| Formula | Space group | System | Theory | Remark | Result |
|---|---|---|---|---|---|
| rutile SnO2 | P42/mnm | Ga on Sn's site next to Nb on Sn's site, charge +1, spin 1/2, about Cs symmetry, nucleus: Sn with 6 O at 2.02 to 2.21 Å, 2.21 Å from the atom with the most spin, mean of 2 alike | r²SCAN on HSE06 geometries | the isotropic part lacks core polarization | isotropic ¹¹⁹Sn hyperfine coupling constant A_iso 117 MHz; A_dip(¹¹⁹Sn) (A∥ = A_iso + 2A_dip) 5.17 MHz |
| aqueous cleavage of the Sn-O bond of Sn(OH)3-OSn(OH)2CH3 (a cluster model of a tin-oxo resist) by HF with H3O⁺ | - | microsolvated by 3 additional waters, etchant at 1 mol L⁻¹ with its components already associated, alternative to the lowest-energy path found, new group first adds to the metal | ωB97M-V/SMD//B3LYP-D4 | this method missed its lab check; the metal has fewer neighbors than in many solids, so may react far more easily than its film; the metal may hold too few waters; ωB97M-V's barriers on metals are below measured ones; forms with a further bridge, which can be much lower, were left out | effective activation Gibbs energy at 25 °C (maximum rise above the lowest preceding minimum, reactants included) 48.3 kJ mol⁻¹ |
| As on Si's site with added H near the interface of SiO2 on Si0.75Ge0.25(001) strained to Si | - | Si0.75Ge0.25 side of interface 1, d = 3.5 Å | TASK | one site in one model; one charge is only metastable; the passivant doesn't stay bonded at the defect; its depth differs with its charge; the same calculation in HSE06 missed its lab check | (+1/0) charge transition level above the VBM of Si0.75Ge0.25 -0.37 eV |
| AlSb (aluminium antimonide) | F-43m | missing antimony atom at the aluminum-terminated core of the 30° Shockley partial, Burgers vector 1/6⟨112⟩, line along ⟨110⟩, glide plane (111), core structure: glide set, with its core atoms paired along the line, one defect per 17.5 Å of line | HSE06 on r²SCAN geometries | the same calculation in r2SCAN missed its lab check in Si; includes the potential of a charged line, which depends on the cell | dislocation binding energy for a Fermi level 0.28 eV above the valence band maximum, positive if attractive 1.03 eV; dislocation binding energy for a Fermi level 1.35 eV above the valence band maximum, positive if attractive 0.66 eV |
| outward hopping of H at the Si termination of ZrSi2(021) | - | axes c < a < b, 1.6 H atoms/nm², from its most stable site up to 2.58 Å deep to that on the surface, no tunneling | BEEF-vdW + harmonic transition-state theory on rescaled rev-vdW-DF2 geometries and vibrations | not checked against measurements; almost no barrier, so only a formal rate | log₁₀ k (T = 200 °C, k in s⁻¹) 13.0; log₁₀ k (T = 300 °C, k in s⁻¹) 13.0; log₁₀ k (T = 400 °C, k in s⁻¹) 13.0 |
| two-step (AB) thermal ALD of Pt on single-crystal Pt(111), A = Pt(CH3)2(CO)2, B = H2O | - | doses: 10 Pa for 2 s then 100 Pa for 10 s, with 5 s purges | a mean-field microkinetic model on rev-vdW-DF2 (worse than guessing on published processes) | this model missed its lab check; the model has no sink for the precursor's carbon, so any that stays limits growth; saturation is unsure, as dense layers rebuild the surface; self-limited growth, with solid C favoured | net Pt GPC at 200 °C 0.31 atoms/nm²; net Pt GPC at 300 °C 3.6 atoms/nm² |
| the reaction SiHOC(CH3)(CHC(CH3)(O))* → acac* + SiH* on Ru(10-11) | - | acac: acetylacetonate | rev-vdW-DF2 | not checked against measurements | surface reaction energy ΔE, each adsorbate in its own cell -0.87 eV |
| amorphous Ga2O3 | - | O atom (bonded to 3 Ga; 2.76 Å from the defect) at an O vacancy holding one H (charge -1; as H on metal; the missing O was bonded to 3 Ga; nearest metals Ga at 1.7 Å, Ga at 1.9 Å, Ga at 2.1 Å, Ga at 3.1 Å and Ga at 3.3 Å) | r²SCAN | such values missed their lab check; a learned potential made the glass; metals trap two of the electrons; includes a lasting rearrangement of the glass | ¹⁷O C_Q 4.37 MHz; electric field gradient asymmetry parameter 0.39 |
| RhCl(CO)2 adsorbed on Rh(211) already carrying 5.6 Al adatoms per square nanometre | - | 1.07 nm² surface supercell | rev-vdW-DF2 | a ligand is bound by another atom than usual; an adsorbed state may be short-lived; it may split as it lands | Bader charge on the adsorbate (net) -1.66 e; work-function difference between the surface with and without the adsorbate 0.53 eV; highest harmonic wavenumber of the adsorbate 1986 cm⁻¹ |
| a 6-layer stack of WS2 in AbA BcB CaC BcB CaC AbA stacking | - | sites lettered from the bottom, anions in capitals | LDA | not checked against measurements | VBM relative to the vacuum level above -5.371 eV; energy of the conduction band bottom with the top-side vacuum level set to zero -4.452 eV |
| P6₃mc phase of InN with 2.78% of its nitrogen atoms replaced by tellurium (8.9×10²⁰ cm⁻³) | - | periodic dopants in the neutral charge state, lattice vectors of the r2SCAN-relaxed undoped host, spin-orbit effects omitted | r²SCAN | not checked against measurements | electron Fermi energy (EF − Ec) from the unperturbed host band structure at the same carrier concentration 1.582 eV; DOS at the Fermi level in the rigid-band approximation (undoped host, same electron density) 1.7e+21 per eV per cm³ |
| dimerized Si(100)-(2×1), θ(H) = 1 ML, one H on every dimer atom | - | reaction Si-H* + SbCl3 → Si-SbCl2* + HCl (ligand exchange on a hydrogen-ended surface), surface cell area 1.18 nm² | transition-state theory on r²SCAN+rVV10 | not checked against measurements; a lower path may exist | log10(k/s⁻¹) from the adsorbed state at 300 °C -2.5; log10(k/s⁻¹) from the adsorbed state at 400 °C -0.2 |
| CH3O adsorbed on Mo(321) precovered with 5.4 I per nm² | - | 1.11 nm² cell | rev-vdW-DF2 | - | Bader charge on the adsorbate (net) -0.60 e; work-function difference between the surface with and without the adsorbate -0.24 eV; highest harmonic wavenumber of the adsorbate 2991 cm⁻¹ |
| a-SiO2 with a free-OH surface coverage of 1.4 groups/nm² | - | etch step (*O)2SiF2 + HF(g) + H2O(g) → (*O)SiF3 + *OH + H2O(g) (HF breaking the Si-O back bond, with H2O as the proton's relay; once the site has reacted with 1 HF), Si site, starting coordination 2 F (1.58, 1.58 Å) + 2 O (1.59, 1.61 Å), rupture of the 1.61 Å bond, lateral cell area 1.45 nm² | HSE06-D3(BJ)//r²SCAN+rVV10 | not checked against measurements; one patch of a glass that a learned potential made; one site of one small amorphous model; the surface is metastable, as it has a lower form | energy of co-adsorption of both molecules prior to reaction (exothermic negative) -1.21 eV; reaction energy ΔEr (free reactants to adsorbed products, desorption excluded) -1.36 eV |
| elementary step Si3H8(ads) → SiH3SiH2SiH2(ads) + H(ads) on CsCl-structured RuSi(110) terminated by both Ru and Si, at CO precoverage of 6.2 nm⁻² | - | 0.97 nm² surface supercell | harmonic transition-state theory on r²SCAN+rVV10//rev-vdW-DF2 | the same calculation in rev-vdW-DF2 missed its lab check on clean surfaces' barriers | log₁₀(k_−1/s⁻¹), reverse step, per site with θ = 1 for each reacting adsorbate, T = 300 °C 3.4; base-10 logarithm of the reaction probability per incident gas molecule at 300 °C, if not blocked by the layer 0.0 |
| gaseous CoCp(vtms) | - | name: (cyclopentadienyl)(vinyltrimethylsilane)cobalt | PBE0-D3(BJ)//ωB97X-D3(BJ) | the singlet is spin-contaminated, so the true gap is probably about twice this | relative electronic energy of the singlet (triplet = 0) 0.53 eV |